When the gas-phase dissociative ionization e⁻ + n-C6H14 → CH3CH2CHCH2CH2CH3 + H⁺ + 2 e⁻ (parent molecule: hexane) is calculated with CCSD(T)//ωB97X-D3(BJ), the thermochemical threshold energy at 0 K is 17.80 eV.

When the loss of I⁻ from CBrI2 on gas-phase electron attachment to leave neutral CBrI is calculated with CCSD(T)//ωB97X-D3(BJ) (remark: not checked against measurements), the thermochemical threshold energy at 0 K is -1.20 eV.

When the gas-phase dissociative electron attachment e⁻ + Te(iPr)Cl → Te(iPr)⁻ + Cl is calculated with PBE0-D3(BJ)//ωB97X-D3(BJ) (remark: not checked against measurements), the thermochemical threshold energy at 0 K is 1.01 eV.

When the loss of H⁻ from OsH2 on gas-phase electron attachment to leave neutral OsH is calculated with PBE0-D3(BJ)//ωB97X-D3(BJ) (remark: not checked against measurements), the thermochemical threshold energy at 0 K is 2.27 eV.

We ran PBE0-D3(BJ)//ωB97X-D3(BJ) on the gas-phase dissociative ionization e⁻ + BMe2Cl → BMeCl⁺ + CH3 + 2 e⁻ (remark: not checked against measurements) and found that its thermochemical threshold energy at 0 K is 11.11 eV.

When the gas-phase dissociative electron attachment e⁻ + GeCl3(OPh) → GeCl2(OPh) + Cl⁻ is calculated with PBE0-D3(BJ)//ωB97X-D3(BJ) (remark: not checked against measurements), the thermochemical threshold energy at 0 K is 0.26 eV.

We ran ωB97M-V//ωB97X-D3(BJ) on the gas-phase dissociative electron attachment e⁻ + SnH2(NHMe2) → SnH(NHMe2)⁻ (as loosely held pieces) + H (remark: not checked against measurements) and found that its thermochemical threshold energy at 0 K is 2.25 eV.

We ran r2SCAN-D4//ωB97X-D3(BJ) on the loss of Cl⁻ from SnClBr on gas-phase electron attachment to leave neutral SnBr (remark: not checked against measurements) and found that its thermochemical threshold energy at 0 K is 0.36 eV.

We ran CCSD(T)//ωB97X-D3(BJ) on the gas-phase dissociative electron attachment e⁻ + MnH(CO)2 → MnH(CO)⁻ + CO (remark: not checked against measurements; a ground state's spin is unsure) and found that its thermochemical threshold energy at 0 K is -0.05 eV.

We ran PBE0-D3(BJ)//ωB97X-D3(BJ) on the gas-phase dissociative ionization e⁻ + MgCl(OtBu) → Mg(OtBu)⁺ (rearranged) + Cl + 2 e⁻ (remark: not checked against measurements) and found that its thermochemical threshold energy at 0 K is 11.78 eV.

We ran CCSD(T)//ωB97X-D3(BJ) on the gas-phase dissociative ionization e⁻ + InCl2(NH3) → InCl2 + NH3⁺ + 2 e⁻ (remark: not checked against measurements) and found that its thermochemical threshold energy at 0 K is 11.03 eV.

When the gas-phase dissociative ionization e⁻ + HfCp(NMe2) → Hf(NMe2) + Cp⁺ + 2 e⁻ is calculated with B2GP-PLYP-D3(BJ)//ωB97X-D3(BJ) (remark: not checked against measurements), the thermochemical threshold energy at 0 K is 12.44 eV.